HfWV2O8 (space group Cmmm), spins ferromagnetic by HSE06 hybrid DFT -> magnetization M 0.33 μ_B/atom
tetragonal Fe3Co2 (space group P4/mmm) by GGA-PBE -> magnetization M 2.30 μ_B/atom
orthorhombic Co2PtPd (space group Pmmm) by GGA-PBEsol -> magnetization M 1.12 μ_B/atom
tetragonal K3Fe2F7 (space group I4/mmm) by PBE+U -> magnetization M 0.00 μ_B/atom
tetragonal LaMn2Si2 (space group I4/mmm), +1.5% biaxial strain in the (001) plane by revPBE -> magnetization M 0.71 μ_B/atom [experiment: unstrained LaMn2Si2 (ThCr2Si2 type, I4/mmm): saturation moment per atom = 0.616 μB (powder, 4.2 K, at 20 kOe, Faraday method)]
MoCoZn2 (space group P4/mmm) by WC -> magnetization M 0.40 μ_B/atom
tetragonal MgMnSe2 (space group P-4m2) by PBE0 -> magnetization M 0.00 μ_B/atom
cubic Cs2AgTiF6 (space group Fm-3m), at 3 GPa by HSE06 hybrid DFT -> magnetization M 0.10 μ_B/atom
orthorhombic Fe4Co3Ni (space group Cmmm), -1.5% uniaxial strain along [010] by r2SCAN meta-GGA -> magnetization M 2.28 μ_B/atom
tetragonal VMnZn6 (space group P4/mmm), -1.6% biaxial strain in the (001) plane by AM05 (remark: doubtful) -> magnetization M 0.19 μ_B/atom
hexagonal MoReTe4 (space group P-6m2), at 0.5 GPa by r2SCAN meta-GGA -> magnetization M 0.16 μ_B/atom
monoclinic FeZnAsCl (space group Cm), +2.4% biaxial strain in the (001) plane, other dimensions held by DFT-LDA -> magnetization M 0.00 μ_B/atom
Fe3CoB4 (space group Imm2), -0.5% uniaxial strain along [100] by GGA-PBE -> magnetization M 0.54 μ_B/atom
monoclinic InVS2Se2 (space group Cm), +2.25% uniaxial strain along [001] by DFT-LDA -> magnetization M 0.32 μ_B/atom
MnBr2 (space group C2/m), at 0.5 GPa by rev-vdW-DF2 -> magnetization M 0.00 μ_B/atom
WReS4 (space group P-6m2), at 3 GPa by PW91 -> magnetization M 0.00 μ_B/atom
cubic Ag3CdNiSe4 (space group P-43m), spins ferromagnetic by RPBE -> magnetization M 0.17 μ_B/atom
cubic Ag2MnSi (space group Fm-3m) by r2SCAN meta-GGA -> magnetization M 1.09 μ_B/atom
triclinic Cs3NiF6 (space group P-1) by r2SCAN meta-GGA -> magnetization M 0.30 μ_B/atom
trigonal EuSiCO (space group P3m1) by r2SCAN meta-GGA -> magnetization M 1.53 μ_B/atom
hexagonal CeZn5 (space group P6/mmm), +2.4% biaxial strain in the (11-20) plane, other dimensions held by RPBE+D3 -> magnetization M 0.14 μ_B/atom
orthorhombic VNbO4 (space group Cmmm) by r2SCAN meta-GGA -> magnetization M 0.32 μ_B/atom
trigonal Fe3PdPtNi (space group P3m1), on the lattice of Fe3CoPtNi by DFT-LDA (remark: doubtful) -> magnetization M 1.52 μ_B/atom
orthorhombic TaCoAl2 (space group Fmmm), -1.6% uniaxial strain along [010] by GGA-PBEsol -> magnetization M 0.00 μ_B/atom
tetragonal BaCaVO4 (space group I4mm), -1.5% biaxial strain in the (100) plane by GGA-PBEsol -> magnetization M 0.12 μ_B/atom
A15 vanadium-gallium by RPBE -> magnetization M 0.14 μ_B/atom
trigonal CaMn2SbBi (space group P3m1) by RPBE -> magnetization M 0.00 μ_B/atom
monoclinic RhCoCuNi (space group C2) by r2SCAN meta-GGA -> magnetization M 0.94 μ_B/atom
IrRuCl6, sheet by PW91 -> magnetization M 0.12 μ_B/atom
tetragonal Fe2Pt3Ni3 (space group P4mm), +2% biaxial strain in the (001) plane by GGA-PBE -> magnetization M 1.16 μ_B/atom
orthorhombic Mn2AlO5 (space group Cmcm) by r2SCAN meta-GGA -> magnetization M 0.88 μ_B/atom
KCdVF7 (space group Cmcm) by r2SCAN meta-GGA -> magnetization M 0.10 μ_B/atom